PBE predicts that tetragonal Sc₂Au₂Sn (space group No. 127) has a density ρ of 9.618 g/cm³, an average nearest-neighbor distance of 2.856 Å, an a-axis lattice constant of 7.656 Å, a c of 3.549 Å and a ⟨dNN⟩ (Au site, 9-fold coordination) of 2.896 Å.
PBEsol gives zinc-blende gallium antimonide (+2% biaxial strain in the (001) plane) a density ρ of 5.455 g/cm³, an average nearest-neighbor distance of 2.666 Å, a minimum first-shell coordination distance d_min of Ga of 2.666 Å, a longest Ga bond length in the first coordination shell of 2.666 Å and a perpendicular strain ε⊥ along the (001) normal of -1.858 %. When unstrained GaSb (F-43m) is measured, the density is 5.6137 g/cm³ (single crystal, 298 K).
PBEsol predicts that monoclinic TaCo₄Ni₃Si₄ (space group No. 6) has a density ρ of 8.679 g/cm³, an average nearest-neighbor distance of 2.316 Å, an a-axis lattice constant of 5.039 Å, a length of lattice vector b of 3.637 Å, a c of 7.380 Å and a lattice angle β of the conventional cell of 94.17 °.
PBEsol gives orthorhombic GeTi₂O₆ (space group No. 21) a density ρ of 2.573 g/cm³, an average nearest-neighbor distance of 1.779 Å, an a-axis lattice constant of 5.667 Å, a length of lattice vector b of 9.728 Å, a c of 6.190 Å and a ⟨dNN⟩ (Ti site, 4-fold coordination) of 1.806 Å.
PBEsol gives rhombohedral ordered YAl₀.₅Ga₀.₅N₂ (space group No. 160) a density ρ of 5.921 g/cm³, an average nearest-neighbor distance of 2.233 Å, an a-axis lattice constant of 3.219 Å, a c of 30.99 Å and a ⟨dNN⟩ (Al site, 6-fold coordination) of 2.164 Å.
PBEsol gives orthorhombic Na₅LiSe₆ (space group No. 38) a density ρ of 3.443 g/cm³, an average nearest-neighbor distance of 2.761 Å, an a-axis lattice constant of 5.480 Å, a length of lattice vector b of 13.44 Å, a c of 7.802 Å and an average distance from the Se site to the atoms in its nearest-neighbour shell of 2.614 Å.
PBE predicts that monoclinic Cs₃GaP₂ (space group No. 15) has a density ρ of 3.118 g/cm³, an average nearest-neighbor distance of 2.890 Å, an a-axis lattice constant of 13.49 Å, a length of lattice vector b of 9.791 Å, a c of 8.848 Å and a lattice angle β of the conventional cell of 104.9 °.
PBE gives Co2IrSi6 (space group I4/mmm) a density ρ of 6.450 g/cm³, an average nearest-neighbor distance of 2.337 Å, an a-axis lattice constant of 3.820 Å, a c of 16.88 Å and a ⟨dNN⟩ (Ir site, 8-fold coordination) of 2.475 Å.